Simulation summary

DFT (PBEsol) gives Fe7Ga in I4/mmm a density of electronic states g(E) within roughly 0.2 eV on either side of the Fermi level of 1.028 states/eV per atom, a spin polarization near E_F of 0.60 %, a shear modulus (VRH average) of 83.44 GPa, a Young's modulus E in the Hill approximation of 211.8 GPa, an elastic tensor component C11 of 297.0 GPa and an elastic tensor component C13 of 138.9 GPa.
r2SCAN+D3(BJ) gives C6H12N4O8Ge in P-1 (remark: doubtful) a hole effective mass m_h* harmonically averaged over directions of 6.464 m₀.